Computed values

Compound & Symmetry & Case & Functional & Result & measured \\
\hline
K$_{2}$HfP$_{2}$ & Ibam & - & r2SCAN+rVV10 & atomic volume 30.9 Å³ per atom & - \\
SrBiO$_{2}$I & Cmcm & - & HSE06 & high-frequency dielectric constant 4.31; wavenumber of the lowest optical phonon at the Γ point 49 cm-1; highest zone-centre vibrational frequency including the LO shift 578 cm-1 & - \\
KAu(SO4)2 & C2/c & - & r2SCAN+rVV10 & density 4.42 g/cm^3; energy relative to competing phases -42 meV per atom; cohesive energy of the solid 4.17 eV atom⁻¹ & - \\
BeC$_{7}$N$_{2}$ & I-4m2 & - & HSE06 & calculated E$_{g}$^dir 4.05 eV & - \\
BaCdPF & P4/nmm & - & HSE06 & calculated E$_{g}$^dir 1.86 eV; density 5.51 g/cm^3; energy relative to competing phases 7 meV per atom & - \\
TiVP & Pnma & - & r2SCAN & current spin polarization (I$_{maj}$ − I$_{min}$)/(I$_{maj}$ + I$_{min}$) 0.0 %; ħω_p (minimum over directions) 2.48 eV; ω$_{p}$ (maximum over directions) 2.91 eV; ρλ product 21.3 10⁻¹⁶ Ω m²; product of bulk resistivity and mean free path along the most favourable axis 19.4 10⁻¹⁶ Ω m²; ρλ along the worst axis 25.4 10⁻¹⁶ Ω m² & - \\
LiNbMoO6 & R3 & - & r2SCAN & atomic volume 11.7 Å³ per atom & - \\
Tl3PS4 & I-43m & - & a calculation of effective masses (r2SCAN on HSE06's structure, without spin-orbit coupling) & absolute VBM offset between spin channels 0.00 eV & - \\
LuAlB2O6 & C2/c & - & PBE0 & atomic volume 8.4 Å³ per atom & - \\
Hg$_{3}$As$_{4}$O$_{12}$ & P-31m & - & r2SCAN+rVV10 & calculated E$_{g}$^dir 2.20 eV & - \\
ZrTe$_{2}$Se & P2$_{1}$/m & - & r2SCAN & v$_{F}$ (rms) 4.74 10⁵ m/s; average in-plane plasma frequency (r2SCAN) 2.57 eV & - \\
MgNbC$_{2}$O$_{5}$ & P-1 & - & r2SCAN+rVV10 & magnetization M 0.00 μB per atom & - \\
BaGaGeH & P3m1 & - & HSE06 & calculated E$_{g}$^dir 0.87 eV & - \\
ε1-Cu3Ge & Pmmn & - & r2SCAN & magnetization M 0.00 μB per atom & - \\
rhombohedral Hg & - & nonmagnetic calculation & r2SCAN+D4 & density 12.96 g/cm^3; total DOS at the Fermi energy 0.294 per eV per atom & Hg (solid, R-3m): density = 14.193 g/cm³ (234.35 K) \\
HfCo2Si2 & I4/mmm & - & r2SCAN & enthalpy of formation -0.69 eV atom⁻¹ & - \\